[DFT-LDA] RbCuSe in P63/mmc: heat of formation = -0.67 eV per atom
[TPSS] Ba3SrTa2O9 in P-3m1, #164 (remark: doubtful: it includes the strain energy of another functional's geometry): heat of formation = -3.04 eV per atom
[MS-PBEl] Ir2Pt2Ni3Al7 in P4/mmm: heat of formation = -0.87 eV per atom
[r2SCAN+rVV10] Pb2CdI6 in P-31m, #162: heat of formation = -0.98 eV per atom
[rVV10] Ga2AlTe4 in Aem2, #39 (remark: doubtful: it includes the strain energy of another functional's geometry): heat of formation = -0.25 eV per atom
[DFT-LDA] TaMoCo3Al3 in Pmm2, #25 (remark: doubtful: it includes the strain energy of another functional's geometry): heat of formation = -0.16 eV per atom
[HSE] SrPd2Si2 in P4/nmm: heat of formation = -0.78 eV per atom
[HSE] AgNaAl2Te4 in I-4, #82 (remark: doubtful: it includes the strain energy of another functional's geometry): heat of formation = -0.64 eV per atom
[TPSS] In2SiO in I-42d, #122 (remark: doubtful: it includes the strain energy of another functional's geometry): heat of formation = -0.35 eV per atom
[PET-OMat-S (machine-learned potential)] NaCu3S2 in R-3m: heat of formation = -0.27 eV per atom
[GGA-PBEsol] Ba8Cu3Au3Zn2 in P1: heat of formation = -0.28 eV per atom
[r²SCAN] ReMoP2 in P63/mmc, #194: heat of formation = -0.43 eV per atom
[vdW-DF2] Sc2Si4O11 in P-1, #2 (remark: doubtful: it includes the strain energy of another functional's geometry): heat of formation = -3.07 eV per atom
[r2SCAN+rVV10] IrPd2Ge4 in P-1, #2 (remark: doubtful: it includes the strain energy of another functional's geometry): heat of formation = -0.30 eV per atom
[r²SCAN] SnSe in F-43m: heat of formation = -0.11 eV per atom [measured: SnSe (Pnma): formation enthalpy -21.7 kcal/mol, or -0.471 eV/atom (298 K, hot-zone calorimetry)]
[WC] CaCoAgSi2 in I-4m2, #119 (remark: doubtful: it includes the strain energy of another functional's geometry): heat of formation = -0.35 eV per atom
[GGA-PBEsol] K2MnF5 in P4/mmm, #123 (remark: not the ground state): heat of formation = -2.67 eV per atom
[r²SCAN] BaAu in Pm-3m, #221: heat of formation = -0.78 eV per atom
[GGA-PBEsol] LaCuSe in P4/nmm, #129: heat of formation = -0.71 eV per atom
[r²SCAN] Ba2Sr2PbGeS8 in Pm, #6: heat of formation = -1.57 eV per atom
[r²SCAN] SnC in P3m1, #156: heat of formation = 1.24 eV per atom
[r2SCAN+rVV10] Hf4Ni4TlInSb2 in I-4, #82 (remark: doubtful: it includes the strain energy of another functional's geometry): heat of formation = -0.59 eV per atom
[SCAN] MgV2B6 in P6/mmm, #191 (remark: doubtful: it includes the strain energy of another functional's geometry): heat of formation = -0.52 eV per atom
[r²SCAN] SrNiPdSi in P63mc, #186: heat of formation = -0.59 eV per atom
[HSE] LiOsCl6 in R-3, #148: heat of formation = -0.79 eV per atom
[PET-OMat-S (machine-learned potential)] YRuPt in Imma, #74: heat of formation = -0.71 eV per atom
[SevenNet-0 (machine-learned potential)] Sr3Ge2O7 in I4/mmm: heat of formation = -2.36 eV per atom
[r2SCAN+D3(BJ)] SAsF3 in Pnma, #62: heat of formation = -0.80 eV per atom
[GGA-PBEsol] SrPdH6 in R-3m, #166: heat of formation = -0.32 eV per atom
[optPBE-vdW] Ru2CoAl in P4/mmm, #123: heat of formation = -0.18 eV per atom
[WC] Hg3PbTe4 in P-43m, #215: heat of formation = -0.11 eV per atom
[HSE] Sr3MnFeO7 in Cmmm (remark: doubtful: it includes the strain energy of another functional's geometry): heat of formation = -2.29 eV per atom